{"compound": "InSb", "system": "Au_In", "method": "r²SCAN+rVV10", "remark": "this charge state isn't settled", "Bader charge of the Au atom (defect charge 0) [e]": -0.56}
{"compound": "IrCl adsorbed on Si-terminated IrSi(011) (b < a < c) precovered with 2.5 Cl nm⁻²", "system": "1.57 nm² cell", "method": "rev-vdW-DF2", "remark": "this method missed its lab check on clean surfaces", "formation energy (against Ir(s), HCl(g) and H2(g)) [eV]": -0.20, "change in adsorption energy from the clean surface (positive if weaker) [eV]": 0.01}
{"compound": "gaseous Fe(dmbd)", "system": "name: (2,3-dimethylbutadiene)iron", "method": "CCSD(T)//ωB97X-D3(BJ)", "remark": "not checked against measurements; a ground state's spin is unsure; the ion may have a lower form", "adiabatic electron affinity [eV]": 0.64, "anion vertical detachment energy [eV]": 1.01}
{"compound": "the reaction Rh(hfac)(CO)2* → Rh(hfac)(CO)* + CO* on Rh(211) precovered with 1.1 hfac per nm²", "system": "1.78 nm² cell, hfac: hexafluoroacetylacetonate", "method": "harmonic transition-state theory on rev-vdW-DF2", "remark": "this method missed its lab check on clean surfaces' barriers; may be too fast, as any rise to the separated fragments isn't counted", "log10 of the forward rate constant in s⁻¹ (200 °C)": 11.7, "log10 of the forward rate constant in s⁻¹ (300 °C)": 12.0, "log10 of the forward rate constant in s⁻¹ (400 °C)": 12.1, "log10 of the reaction probability per collision from the gas (300 °C, if the layer doesn't block it)": 0.0}
{"compound": "an extra Sn atom in amorphous W64B20N16", "system": "relaxed from the largest voids, mean over sites", "method": "RPBE on r²SCAN geometries", "remark": "not checked against measurements; a learned potential made the glass; an estimate, as the glass settled further at some sites", "solution energy (against bulk Sn) [eV]": 1.86}
{"compound": "reaction Co(tmeda)Cl2* + Si(CH3)3* → Co(tmeda)Cl* + SiCl(CH3)3* on Co(0001)", "system": "tmeda: tetramethylethylenediamine", "method": "rev-vdW-DF2", "remark": "this method missed its lab check; a bond is so stretched that an adsorbate may be little more than its pieces; the barrier may be far too high, as the path may not begin at the reactant's lowest pose; the path may not begin at the reactant's pose; only an estimate, as no saddle converged", "activation barrier from the separately adsorbed reactants [eV]": 1.88}
{"compound": "ZnInGaO4", "space_group": "#160", "system": "Au_Zn, ordered model, charge +1, no free-carrier scattering, 1e20 defects/cm³", "method": "PBEsol (partly with r²SCAN force constants) + T-matrix and Boltzmann transport", "remark": "the same calculation in r2SCAN missed its lab check on dopants that give free carriers; the defect's scattering is probably a little low; the real, disordered material conducts heat much less well", "mean phonon-defect scattering rate (1.5 THz) [ns⁻¹]": 7.8}
{"compound": "a-InZnO (In:Zn = 1:2)", "system": "O atom (neighbours Zn at 1.91 Å (which has 3 O), Zn at 1.95 Å (4 O), Zn at 2.00 Å (4 O), Zn at 2.07 Å (5 O); 2.73 Å from the defect) at an O vacancy (charge 0; the missing O was bonded to 1 In and 3 Zn; nearest metals In at 1.9 Å, Zn at 2.0 Å, Zn at 2.5 Å, Zn at 2.6 Å and Zn at 3.3 Å), 1 eV broadening, energy scale calibrated to ZnO's measured peak", "method": "r²SCAN with a full core hole", "remark": "such values missed their lab check; a learned potential made the glass; the structure isn't a minimum in HSE06; includes a lasting rearrangement of the glass", "onset of the O K-edge absorption (where the cross-section reaches 0.25 Mb) [eV]": 532.15, "centroid of the O K-edge absorption (over 528 to 548 eV) [eV]": 538.69, "peak energy of the O K-edge absorption (1st of 3 peaks) [eV]": 533.6, "peak energy of the O K-edge absorption (2nd of 3 peaks) [eV]": 535.1, "peak energy of the O K-edge absorption (3rd of 3 peaks) [eV]": 540.9}
{"compound": "ZnSe", "system": "Ag_Zn, net spin 1 μB at charge 0 and 0 μB at charge -1", "method": "r²SCAN", "remark": "such barriers missed their lab check, and real ones can be far lower", "Marcus capture barrier (hole capture at charge -1) [eV]": 0.07}
{"compound": "SiHCl3 adsorbed on hydroxylated β-Ga2O3(010), with 5.8 terminal OH and 5.8 bridging OH per nm²", "system": "coverage 0.73 per nm², reacted: split into SiHCl2 (on O) and Cl (on Ga), 1 Si-Cl bond opened", "method": "r²SCAN+rVV10", "remark": "not checked against measurements; other products may be lower", "reactive adsorption energy from the gas (negative if exothermic) [eV]": -1.58}
{"compound": "an NbOI2-type monolayer of TiOF2", "system": "lowest form kept from a search in a 1×2 cell, on the polar form's lattice, space group P2/c", "method": "r²SCAN+rVV10", "remark": "not checked against measurements; the polar form is unstable; only roughly relaxed, and may have returned to the polar or another known form", "energy relative to the polar form [meV per 8-atom cell]": -47.00, "magnitude of the electrostatic potential step across it [V]": 0.00, "thickness between its outer atomic planes [Å]": 3.04}
{"compound": "4H-SiC", "system": "vanadium dopant on a silicon site, 4H polytype, charge -1, spin 1, on the quasi-cubic site of Si, about C3v symmetry, nucleus: Si with 4 C at 1.84 to 1.90 Å, 3.09 Å from the atom with the most spin, mean of 6 alike", "method": "r²SCAN on HSE06 geometries", "remark": "the isotropic part lacks core polarization", "isotropic ²⁹Si hyperfine coupling a [MHz]": -19.5, "axial ²⁹Si hyperfine coupling b (A∥ = a + 2b) [MHz]": -0.96}
{"compound": "HfZrO4", "space_group": "#7", "system": "nearest-neighbor Ga_Hf–Sr_Hf pair, polar orthorhombic phase, Hf and Zr in alternate (001) planes, charge -3, atom: Sr with 8 O at 2.34 to 3.10 Å, part of the defect", "method": "r²SCAN", "Bader charge of Sr (ground state) [e]": 1.59}
{"compound": "In2O3 in the amorphous state", "system": "In atom (neighbours O at 2.08, 2.08, 2.12, 2.18 and 2.18 Å; nearest metal In at 3.24 Å; 2.55 Å from the defect) at interstitial H (charge +1; as a hydroxyl; nearest metals In at 2.5 Å, In at 2.6 Å, In at 2.7 Å, In at 2.8 Å and In at 3.0 Å)", "method": "r²SCAN", "remark": "such values missed their lab check, which had only other elements; a learned potential made the glass", "quadrupole coupling C_Q of ¹¹⁵In [MHz]": -203, "field-gradient asymmetry η": 0.80}
{"compound": "bare (1-102) surface of α-Al2O3", "system": "ordered monolayer of the phosphonic acid C10H6F17O3P (R-PO(OH)2 → RPO3H* + H*, R = 1H,1H,2H,2H-perfluorodecyl, H* on a surface anion)", "method": "r²SCAN+rVV10 on rev-vdW-DF2 geometries", "remark": "not checked against measurements; a small difference, which magnifies errors; at one density or more, protons moved, so the layer isn't quite the equation's product", "reaction energy per added molecule (on going from 2.05 to 2.74 per nm², negative if favourable) [eV]": -5.2, "reaction energy per added molecule (on going from 2.74 to 3.08 per nm², negative if favourable) [eV]": -5.3}
{"compound": "beryllium interstitial in amorphous Ta4N5", "system": "relaxed from the largest voids, mean over sites", "method": "RPBE on r²SCAN geometries", "remark": "the same calculation in r2SCAN missed its lab check; a learned potential made the glass; single hops understate the barrier to diffusion", "barrier of the easiest single hop [eV]": 1.03}